With PET-OMat-S (machine-learned potential), we obtain for Mn4Co4SiGe3 (space group Pm, monoclinic) a shear sound speed (polycrystalline) of 2.890 km/s and a Debye temperature Θ_D from the average sound velocity of 413.0 K.
With revTPSS, we obtain for Mg4SiGe (space group P4/mmm, tetragonal) an enthalpy of mixing ΔH_mix from the Fm-3m end members Mg2Ge and Mg2Si of -0.044 meV/atom.
With r2SCAN meta-GGA, we obtain for hafnium titanium nitride (HfTi2N3) (space group C2/m, monoclinic) an E_form of -1.97 eV atom⁻¹.
With MS-B86bl, we obtain for the point defect Cd_Ag in SrMg4AgZn2 intermetallic (space group R-3m, rhombohedral) (1 in 4) (remark: doubtful: it includes the strain energy of another functional's geometry) a substitutional energy of 0.28 eV.
Calculations on a neutral C interstitial in Hf3NbAl2C2 (space group P3m1) (32-atom cell) with r2SCAN meta-GGA yield an electronic DOS in a window of about ±0.4 eV centered on the Fermi energy of 0.346 states/eV per atom.
Calculations on the point defect Zr_Y in Y3Ni6Al2 intermetallic (space group Im-3m, cubic) (1 in 12) with GAM yield an electronic DOS in a window of about ±0.4 eV centered on the Fermi energy of 0.667 states/eV per atom.
Calculations on the point defect Au_Ni in RuPt2NiAl4 intermetallic (space group I4/mmm, tetragonal) (1 in 4) with HSE06 hybrid DFT yield an electronic DOS in a window of about ±0.4 eV centered on the Fermi energy of 0.245 states/eV per atom.
With r2SCAN meta-GGA, we obtain for the point defect Sc_Ir in CsCl-type IrAl (12.5% Sc) an electronic DOS in a window of about ±0.4 eV centered on the Fermi energy of 0.402 states/eV per atom.
Calculations on the point defect Sc_Ta in A15 Ta3Au (4.17% Sc) with DFT (PBEsol) yield an electronic DOS in a window of about ±0.4 eV centered on the Fermi energy of 1.050 states/eV per atom.
With r2SCAN meta-GGA, we obtain for Y4IrSi7 (space group Cmcm) (far pair) (remark: doubtful) an electronic DOS in a window of about ±0.4 eV centered on the Fermi energy of 0.324 states/eV per atom.
With vdW-DF-C09, we obtain for CuAuAg3 intermetallic (space group C2/c, monoclinic) a theoretical energy gap of 0.00 eV.
Calculations on the neutral point defect S_i in Cd4ZnSSe4 (space group R3m, rhombohedral) (30-atom cell) with LC-ωPBE yield a theoretical largest E_g near the Fermi energy of 6.278 eV and a theoretical electronic gap between occupied and empty levels of 6.278 eV.